DFT results

Crystal & System & Theory & Remark & 0 K thermochemical limit for the reaction [eV] \\
\hline
gas-phase ion-pair formation e⁻ + Ru(cod) → Ru⁻ + cod⁺ + e⁻ & cod: 1,5-cyclooctadiene & ωB97M-V//ωB97X-D3(BJ) & not checked against measurements; an atom's spin-orbit lowering may be too small & 10.48 \\
gas-phase EI fragmentation pathway NbF$_{5}$ + e⁻ → NbF$_{4}$ + F⁺ + 2e⁻ & - & PBE0-D3(BJ)//ωB97X-D3(BJ) & not checked against measurements & 22.61 \\
the gas-phase ion-pair formation e⁻ + SnMe2(NH2)2 → SnMe2(NH2)⁺ + NH2⁻ + e⁻ & - & r2SCAN-D4//ωB97X-D3(BJ) & not checked against measurements & 8.70 \\
the gas-phase dissociative ionization e⁻ + InH(NEtMe) → InH⁺ + NEtMe + 2 e⁻ & - & CCSD(T)//ωB97X-D3(BJ) & not checked against measurements & 9.14 \\
gas-phase EI fragmentation pathway NiOF + e⁻ → NiO + F⁺ + 2e⁻ & - & B2GP-PLYP-D3(BJ)//ωB97X-D3(BJ) & not checked against measurements; the double hybrid and the other functionals disagree; spin-contaminated & 22.96 \\
gas-phase ion-pair formation e⁻ + GaMe(OH)2 → Ga(OH)2⁻ + CH3⁺ + e⁻ & - & ωB97M-V//ωB97X-D3(BJ) & not checked against measurements & 10.89 \\
gas-phase DEA channel (GaF$_{3}$)2 + e⁻ → GaF$_{3}$⁻ + GaF$_{3}$ & - & ωB97M-V//ωB97X-D3(BJ) & not checked against measurements & -0.10 \\
gas-phase dissociative ionization e⁻ + GaHMeCl → GaHCl + CH3⁺ + 2 e⁻ & - & ωB97M-V//ωB97X-D3(BJ) & not checked against measurements & 12.94 \\
the gas-phase dissociative electron attachment e⁻ + C5F10O → (CF3)2CFCO⁻ (as loosely held pieces) + CF3 & parent molecule: perfluoro(3-methyl-2-butanone) & r2SCAN-D4//ωB97X-D3(BJ) & not checked against measurements & 0.90 \\
gas-phase ion-pair formation e⁻ + SiMe2F → SiMeF⁺ + CH3⁻ + e⁻ & - & r2SCAN-D4//ωB97X-D3(BJ) & not checked against measurements & 11.14 \\
the gas-phase dissociative ionization e⁻ + TiMe2 → TiMe + CH3⁺ + 2 e⁻ & - & CCSD(T)//ωB97X-D3(BJ) & not checked against measurements & 12.61 \\
the gas-phase dissociative ionization e⁻ + Nb(NH2)5 → Nb(NH2)4 + NH2⁺ + 2 e⁻ & - & B2GP-PLYP-D3(BJ)//ωB97X-D3(BJ) & not checked against measurements & 13.92 \\
gas-phase EI fragmentation pathway SiHBr$_{3}$ + e⁻ → SiHBr$_{2}$ + Br⁺ + 2e⁻ & - & PBE0-D3(BJ)//ωB97X-D3(BJ) & not checked against measurements & 15.55 \\
the gas-phase ion-pair formation e⁻ + SiHBrI → SiHI⁺ + Br⁻ + e⁻ & - & PBE0-D3(BJ)//ωB97X-D3(BJ) & not checked against measurements & 8.21 \\
electron-induced dipolar dissociation of gaseous CF$_{3}$CH$_{2}$CHF$_{2}$ into F⁻ and CHF$_{2}$CH$_{2}$CF$_{2}$⁺ & parent molecule: 1,1,1,3,3-pentafluoropropane & r2SCAN-D4//ωB97X-D3(BJ) & not checked against measurements & 9.95 \\
the gas-phase dissociative ionization e⁻ + SnClI2 → SnI2⁺ (rearranged) + Cl + 2 e⁻ & - & B2GP-PLYP-D3(BJ)//ωB97X-D3(BJ) & not checked against measurements & 10.67 \\
gas-phase DI channel e⁻ + Si$_{2}$H$_{3}$ → 2e⁻ + SiH$_{2}$Si⁺ + H & parent molecule: disilenyl radical & r2SCAN-D4//ωB97X-D3(BJ) & not checked against measurements & 10.70 \\
electron-attachment-induced fragmentation of vapor-phase NiOBr into NiO⁻ and neutral Br & - & ωB97M-V//ωB97X-D3(BJ) & not checked against measurements; a ground state's spin is unsure & 1.56 \\
gas-phase dissociative electron attachment e⁻ + SiMe2F2 → SiMe2F + F⁻ & - & CCSD(T)//ωB97X-D3(BJ) & not checked against measurements & 3.71 \\
reaction SiF(SH)(g) + e⁻ → SiF⁺(g) + SH⁻(g) + e⁻ & - & r2SCAN-D4//ωB97X-D3(BJ) & not checked against measurements & 9.09 \\
Br⁻ production by DEA to gas-phase GeOBr$_{2}$ with GeOBr as the neutral fragment & - & CCSD(T)//ωB97X-D3(BJ) & not checked against measurements & -0.50 \\
the gas-phase ion-pair formation e⁻ + LuBr → Lu⁺ + Br⁻ + e⁻ & - & CCSD(T)//ωB97X-D3(BJ) & not checked against measurements & 6.88 \\
ion-pair production in the gas phase (e + MoCl(CO)$_{4}$ → CO⁺ + MoCl(CO)$_{3}$⁻ + e) & - & r2SCAN-D4//ωB97X-D3(BJ) & not checked against measurements & 11.49 \\
gas-phase dissociative ionization e⁻ + GaHMe → GaH⁺ + CH3 + 2 e⁻ & - & r2SCAN-D4//ωB97X-D3(BJ) & not checked against measurements & 9.85 \\
e + MoF$_{4}$(NH$_{2}$) → NH$_{2}$ + MoF$_{4}$+ + 2e (dissociative ionization, gas phase) & - & r2SCAN-D4//ωB97X-D3(BJ) & not checked against measurements & 12.33 \\
gas-phase dissociative electron attachment e⁻ + iPrCpH → C5H5⁻ (SMILES [C]1=CC=CC1) + iPr & parent molecule: 1-isopropylcyclopentadiene & ωB97M-V//ωB97X-D3(BJ) & not checked against measurements & 3.20 \\
gas-phase dissociative ionization e⁻ + SiCl2(NCMe) → SiCl(NCMe)⁺ + Cl + 2 e⁻ & NCMe: acetonitrile & B2GP-PLYP-D3(BJ)//ωB97X-D3(BJ) & not checked against measurements & 10.09 \\
the gas-phase dissociative ionization e⁻ + InMe(NEtMe) → In(NEtMe) + CH3⁺ + 2 e⁻ & - & PBE0-D3(BJ)//ωB97X-D3(BJ) & not checked against measurements & 10.79 \\
the gas-phase dissociative ionization e⁻ + InMeBr → InBr⁺ + CH3 + 2 e⁻ & - & ωB97M-V//ωB97X-D3(BJ) & not checked against measurements & 9.85 \\
gas-phase dissociative ionization e⁻ + GeCl4(PMe3) → GeCl4 + PMe3⁺ + 2 e⁻ & - & r2SCAN-D4//ωB97X-D3(BJ) & not checked against measurements & 8.00 \\
the gas-phase dissociative electron attachment e⁻ + SnCl2I2 → SnClI2⁻ + Cl & - & r2SCAN-D4//ωB97X-D3(BJ) & not checked against measurements & -0.49 \\
electron-induced dipolar dissociation of gaseous GaClBr$_{2}$ into Br⁻ and GaClBr⁺ & - & B2GP-PLYP-D3(BJ)//ωB97X-D3(BJ) & not checked against measurements & 8.22 \\